Calculated properties

Formula	Symmetry	System	Method	Remark	Result
reaction Ni(EtCp)* → Ni(cyclo[C(CHCH3)CHCHCHCH])* + H* on Al-terminated NiAl(100)	-	-	rev-vdW-DF2	-	C-H separation at the saddle point for the dissociating bond 1.65 angstrom; transition-state imaginary-mode wavenumber with immobile slab atoms, sign dropped 874 cm⁻¹; net adsorbate charge at the transition state from Bader analysis -3.54 e; zero-point energy correction to the forward activation energy -0.29 eV
aqueous-phase deprotonation reaction [Ru(C2H8N2)(H2O)4]²⁺ → [Ru(C2H8N2)(OH)(H2O)3]⁺ + H⁺	-	ligand, in any protonation state: ethylenediamine	ωB97M-V/C-PCM//B3LYP-D4 with no outer waters and a literature proton hydration energy	the same calculation in ωB97M-V/SMD missed its lab check	ionisation constant pKa at 25 °C 10.2
gaseous AsF2	-	name: arsenic difluoride	binary-encounter-Bethe (BEB) theory on G0W0 levels//ωB97X-D3(BJ)	not checked against measurements	k_ion (Maxwellian electrons, kBT = 2 eV) 1.1e-16 m³/s; k_ion (Maxwellian electrons, kBT = 3 eV) 8.4e-16 m³/s; k_ion (Maxwellian electrons, kBT = 5 eV) 5.6e-15 m³/s; k_ion (Maxwellian electrons, kBT = 10 eV) 3.2e-14 m³/s
TiAl	P4/mmm	L10 structure, in shear on (001) along [100], other stresses relaxed	PBEsol	past the first instability in r2SCAN	true shear stress τ at γ = 21% 16.4 GPa; true shear stress τ at γ = 21.9% 16.3 GPa; true shear stress τ at γ = 22.8% 15.8 GPa
tetragonal (P42/nmc) ZrO2:N,Cl with anion-site concentrations of 1.56% N and 1.56% Cl	-	relaxed lattice, Zr32O62NCl simulation cell	HSE06	not checked against measurements; the tetragonal cell is distorted, and is tetragonal only on average	shortest lattice parameter of the pseudocubic cell 5.114 angstrom; bpc (apc ≤ bpc ≤ cpc) 5.129 angstrom; largest pseudocubic lattice parameter 5.233 angstrom
an As vacancy near the interface of Al2O3 on In0.5Ga0.5As(110)	-	0.6 Å into the In0.5Ga0.5As from interface 1, the upper (110) face of In0.5Ga0.5As against Al2O3, at a site bonded to 1 Al + 2 Ga + 1 In	HSE06	one site in one model; one charge is only metastable; this method missed its lab check	Fermi level above the amorphous Al2O3 VBM at which charge states +3 and +1 have equal formation energy 3.85 eV; thermodynamic transition level (+3/+1), energy below the conduction band minimum of amorphous Al2O3 1.59 eV; trap energy ET − EV for the +2/+1 transition, with respect to the In0.5Ga0.5As valence band -0.44 eV; trap depth below the In0.5Ga0.5As conduction band edge, +2/+1 transition 0.96 eV; Fermi level above the amorphous Al2O3 VBM at which charge states +2 and +1 have equal formation energy 3.66 eV; thermodynamic transition level (+2/+1), energy below the conduction band minimum of amorphous Al2O3 1.78 eV
F⁻-mediated splitting of Si(GeH3)(OH)2-GeH3 (SiGe model cluster) at its Si–Ge bond under aqueous conditions	-	2 additional explicit H₂O, etchant at 1 mol L⁻¹, associative reaction path	ωB97M-V/SMD//B3LYP-D4	this method missed its lab check; ωB97M-V's barriers for Ge and SiGe are far above those from measured etch rates	gas-phase electronic contribution to the activation free energy at 25 °C -163.6 kJ/mol; implicit solvation term in ΔG‡ (25 °C) 120.8 kJ/mol; zero-point component ΔE_ZPE of the Gibbs activation energy at 25 °C 9.7 kJ/mol; thermal contribution to the activation enthalpy (excluding zero-point energy) at 25 °C -1.0 kJ/mol; −TΔ‡S (25 °C) 52.9 kJ/mol
interstitial H near the interface of pseudomorphic Ge on Si(001)	-	6.8 Å into Si from interface 1, 2 Si bonds at q = +1, 1 Si bonds at q = -1	HSE06	one site in one model; one charge is only metastable; this method missed its lab check; includes rebonding	1D configuration coordinate offset ΔQ, charge states +1/-1 5.0 amu^½ Å